Simulation summary

1. hydrogenated amorphous silicon carbonitride (SiCN:H) with 39% H (modelled as Si36N22C28H54), reaction Si-C + H2O → Si-OH + H-C of one molecule with one Si-C bond, at one 1.89 Å bond picked for a low product, with the attacked Si bonded to 1 H, 1 N and 2 C, and the leaving C to 1 H and 3 Si at angles of 90°, 110° and 146° to the bond: r2SCAN+rVV10 (remark: the glass is a bond-switching model) ZPE(pre-reaction complex) − ZPE(free molecule) − ZPE(empty glass) 0.04 eV, zero-point energy correction to the transition-state energy relative to the free gas and the empty glass -0.06 eV, ZPVE contribution to the reaction energy ΔEr (w.r.t. the gas-phase reactant and guest-free glass) 0.09 eV
2. borosilicate glass with an atomic ratio B:Si = 4:15 (modeled as Si30B8O72), reaction Si-O + HF → Si-F + H-O of one molecule with one Si-O bond, at a typical Si–O–Si linkage of 124°, breaking bond 1.63 Å, target Si bonded to 4 O, leaving O to 2 Si: r2SCAN+rVV10 (remark: the glass is a bond-switching model) ZPE(pre-reaction complex) − ZPE(free molecule) − ZPE(empty glass) 0.07 eV, ZPVE contribution to the reaction energy ΔEr (w.r.t. the gas-phase reactant and guest-free glass) 0.09 eV